Calculated properties

At the DD-r2SCANH with spin-orbit coupling level, orthorhombic ZnSiN2 shows a computed bandgap energy of 5.57 eV.
At the HSE06 level, Be2SiS2Br4 (Fdd2) shows a computed bandgap energy of 4.80 eV.